First-principles data

r²SCAN+U+rVV10 predicts that CrO5As [P21/c] has a V/N of 11.1 Å3/atom. r²SCAN predicts that Ca5SrO6 [C2/m] has an electron DOS effective mass of 1.1 m_e, an electron effective density of states (Nc) at room temperature of 3.1e+19 cm⁻³, an energy of the next conduction band above the lowest one of 0.97 eV, a hole mass of 1.4 m_e, a hole density-of-states effective mass of 3.4 m_e and a Nv at room temperature of 1.6e+20 cm⁻³. r²SCAN predicts that Zn8Ta [I4/mmm] has a ΔHf of 0.04 eV/atom. r²SCAN predicts that ThMn2Na3Se6 [C2/m] has a distance between the nearest manganese and selenium atoms of 2.67 Å, a distance between the nearest thorium and selenium atoms of 2.88 Å and a distance between the nearest sodium and selenium atoms of 2.89 Å. r²SCAN predicts that Ba3YIn4 [P4/mmm] has a G-modulus of 15.3 GPa, a Young's modulus of 39.5 GPa, a Poisson ratio (ν) of 0.29, a mass density of 5.66 g cm⁻³, a bulk modulus of elasticity of 30.8 GPa and a universal anisotropy index A^U of 3.1. r²SCAN+rVV10 gives C20H24N4O6 [P-1] a ΔHf of -0.30 eV/atom. r²SCAN+rVV10 gives PuIBrCl [Imm2] a DOS-weighted average of E − E_VBM over occupied Br 4p states of -2.97 eV, a Cl 3p orbital occupancy per atom of 5.3 and a DOS-weighted average of E − E_VBM over occupied Cl 3p states of -3.44 eV. r²SCAN gives Al3MoTi2 [Cmmm] a reflectance at 450 nm of 51 %, a reflectance at 550 nm of 53 %, a reflectance at 633 nm of 55 % and a reflectance at 650 nm of 55 %. r²SCAN+rVV10 gives Y2TmRb3Se6 [C2/m] an electron DOS effective mass of 1.3 m_e, an electron effective density of states (Nc) at room temperature of 3.9e+19 cm⁻³, an energy of the next conduction band above the lowest one of 0.32 eV, a hole mass of 0.74 m_e, a hole density-of-states effective mass of 1.4 m_e and a Nv at room temperature of 4.3e+19 cm⁻³. r²SCAN predicts that Ir4Ce2LiSi3 [P-4m2] has a Fermi-level DOS including spin-orbit effects of 0.95 per eV per atom. r²SCAN predicts that A15 GaMo3 has a nearest-neighbour spacing d(Mo–Mo) of 2.47 Å and a distance between the nearest molybdenum and gallium atoms of 2.76 Å. r²SCAN predicts that AgPd4P [C2/c] has a mean Pd Bader volume of 16.7 Å³, a mean Ag Bader volume of 16.9 Å³ and a mean P Bader volume of 11.6 Å³.